Zn2HgCdS4 in Cm by Stillinger-Weber (force field) (remark: without LO-TO splitting) -> maximum zone-center phonon frequency (no LO-TO splitting) 448 cm⁻¹